Simulation summary

At the r2SCAN+rVV10 level, a Bi(0001) coating on BiOCl(001) shows an interfacial separation of 2.91 Å.

At the r2SCAN+rVV10 level, NiAl(110) on LiAlO2(100) (γ-LiAlO2 structure) shows an interfacial separation of 2.00 Å.